Simulation summary

[HSE06] polar orthorhombic (Pca21) Hf0.25Zr0.75O2 with Si on 6.25% of the cation sites, unstressed, one Zr23Hf7Si2O64 special quasi-random structure, single-domain, long axis labelled 1, positive 3 along the polarization relative to the fluorite parent phase (remark: not checked against measurements; the polar phase is strongly distorted; a more distorted form of the stress-free polar phase is lower): piezoelectric tensor component e33 = -2.28 C m⁻², piezoelectric tensor component e31 = -2.94 C m⁻², piezoelectric tensor component e32 = -1.70 C m⁻², piezoelectric tensor component e15 = -0.62 C m⁻², piezoelectric tensor component e24 = 0.70 C m⁻²
[transition-state theory on r2SCAN+rVV10] amorphous Al2O3 (7.2 OH/nm²), etch step *Al + *OH + HF(g) → *Al-F + H2O(g) (HF turning OH into H2O), 1.11 nm² surface cell (remark: not checked against measurements; a barrierless path may exist; one patch of a glass that a learned potential made; other bonds change too; the products lie above the transition state; the surface is metastable, as it has a lower form): log10 k_ads→TS (s⁻¹) at 25 °C, adsorbed state as reactant = 7.7, log10 k_ads→TS (s⁻¹) at 250 °C, adsorbed state as reactant = 9.3, log10 k_ads→TS (s⁻¹) at 600 °C, adsorbed state as reactant = 10.2
[r2SCAN] Si/Ti co-doped tetragonal HfO2 (P42/nmc) with 6.25% Si and 6.25% Ti on the cation sites, fully relaxed Hf28Si2Ti2O64 supercell, one special quasi-random structure (remark: the same calculation in r2SCAN+rVV10 missed its lab check; the tetragonal cell is distorted, and is tetragonal only on average; the cell is held, and may deform if free): mean static dielectric constant at fixed strain = 41.2, lowest principal static κ at fixed strain = 18.4, intermediate principal static dielectric constant (strain-clamped) = 50.8, largest principal static relative permittivity ε^S = 54.3
[DD-PBE0 on HSE06 geometries] zircon-type hafnium orthosilicate, H–Y defect pair (H_i–Y_Hf), charge +1, spin 1/2, about C1 symmetry, nucleus: O with 1 Si at 1.66 Å and 2 Hf at 2.20 to 2.26 Å, 2.43 Å from the atom with the most spin: ¹⁷O isotropic hyperfine coupling constant = -41.2 MHz, anisotropic part b of the ¹⁷O hyperfine interaction (A∥ = a_iso + 2b) = -47.7 MHz, eQV_zz/h at the ¹⁷O nucleus = 3.81 MHz, Voronoi spin population of the atom = 0.286 electrons
[r2SCAN+rVV10] amorphous Ga2O3, one Ar atom, at one cell's lowest site, centred 2.38 Å from the nearest atom of the undisturbed glass, closest contact Ar to O 2.64 Å, at rest (remark: a learned potential made the glass): net atomic charge on Ar (Bader) = -0.02 e, maximum atomic displacement of the glass = 0.45 Å, glass strain energy = 0.28 eV
[harmonic transition-state theory on r2SCAN+rVV10//rev-vdW-DF2] SiH4* → SiH3* + H* on Cl-precovered, Si-terminated tetragonal MoSi2(112) (4.8 Cl/nm²), surface cell area 1.24 nm² (remark: the same calculation in rev-vdW-DF2 missed its lab check on clean surfaces' barriers; the saddle has no imaginary mode on a rigid slab; any barrier to entering the layer is left out): decadic logarithm of the reactive sticking coefficient at 300 °C in the absence of blocking by the layer = -2.6
[HSE06] wurtzite AlN (P63mc), O on N's site next to Ti on Al's site, charge -1, spin 3/2, about C1 symmetry, nucleus: N with 4 Al at 1.85 to 1.91 Å, 3.51 Å from the atom with the most spin: atomic p spin population ρ_p (PAW sphere) = 0.039 electrons
[rev-vdW-DF2] bare Ir(111), band of the umbrella of CH3 bonded to N (mixed with the antisymmetric deformation of CH3 bonded to Si; 2 modes per cell) at the reacting site after the step SiMe3* → SiMe2* + Me* (earlier: SiMe3(NMe2) dissociates at its bond to NMe2), 1.0 nm² cell (remark: not checked against measurements; the product may have lower forms): infrared intensity per cell for polarization perpendicular to the surface = 1.3 km/mol